Sr2PdAu3Zn4 (P-4m2) by r²SCAN -> DOS at the Fermi level 0.42 per eV per atom
CaCo4As12 (Im-3, No. 204) by r²SCAN -> net magnetization 0.11 μ_B/atom
SrAcPd2 (Amm2, No. 38) by r²SCAN -> interband part of Im ε(ω) at a photon energy of 3 eV 10, interband part of Im ε(ω) at a photon energy of 5 eV 5.1
RuPt (Pmmn, No. 59) by HSE -> calculated E_gap 0.00 eV